DFT results

At the rev-vdW-DF2 level, Ir₂PdNiSi₄ (Pm, No. 6) (+1.5% shear strain between [100] and [010]) shows a DOS within ~0.2 eV of EF of 0.268 states/eV per atom.
At the DFT (LDA) level, YCu (Pm-3m) shows a DOS within ~0.2 eV of EF of 0.571 states/eV per atom and an average band velocity magnitude at EF of 5.959 10⁵ m/s.